DFT results

DD-PBE0 on HSE06 geometries predicts that As on Al's site in wurtzite AlN (P63mc) (charge -3, spin 1/2, about C1 symmetry, nucleus: Al with 4 N at 1.87 to 1.95 Å and 1 As at 2.52 Å, 2.52 Å from the atom with the most spin) (remark: this charge is never the stable one; the isotropic part lacks core polarization) has an a_iso(²⁷Al) of 26.8 MHz and an axial part b of the aluminum-27 hyperfine interaction (A∥ = A_iso + 2b) of 8.79 MHz.
r2SCAN on HSE06 geometries gives Fe at the Al position (Fe_Al) in alpha-Al2O3 (R-3c) (charge 0, spin 5/2, about C3 symmetry, nucleus: Al with 6 O at 1.85 to 1.97 Å, 3.56 Å from the atom with the most spin, mean of 3 alike) (remark: the isotropic part lacks core polarization) an a_iso(²⁷Al) of 0.93 MHz and an axial part b of the aluminum-27 hyperfine interaction (A∥ = A_iso + 2b) of 0.49 MHz.
DD-PBE0 on HSE06 geometries predicts that the Au–Al complex (Au_Si–Al_Si) in diamond cubic Si (Fd-3m) (charge +1, spin 1/2, about Cs symmetry, nucleus: Al with 3 Si at 2.42 to 2.44 Å and 1 Au at 2.56 Å, part of the defect, 3.98 Å from the atom with the most spin) (remark: the isotropic part lacks core polarization) has an a_iso(²⁷Al) of -9.20 MHz and an axial part b of the aluminum-27 hyperfine interaction (A∥ = A_iso + 2b) of 1.80 MHz.
PBEsol on HSE06 geometries gives Al on Si's site next to C on N's site in β-Si3N4 (P63/m) (charge +1, spin 1/2, on the N site with 3 Si at a mean 1.73 Å, about C1 symmetry, nucleus: Al with 3 N at 1.78 to 1.79 Å and 1 C at 2.26 Å, part of the defect, 2.26 Å from the atom with the most spin) (remark: the isotropic part lacks core polarization) an a_iso(²⁷Al) of 20.6 MHz and an axial part b of the aluminum-27 hyperfine interaction (A∥ = A_iso + 2b) of 8.12 MHz.
HSE06 gives Al on Hf's site in monoclinic HfO2 (P21/c) (charge +1, spin 1, about C1 symmetry, nucleus: Al with 6 O at 1.84 to 2.10 Å, part of the defect, 2.1 Å from the atom with the most spin) (remark: a lower, rearranged state exists; the isotropic part lacks core polarization) an a_iso(²⁷Al) of -7.74 MHz and an axial part b of the aluminum-27 hyperfine interaction (A∥ = A_iso + 2b) of 0.41 MHz.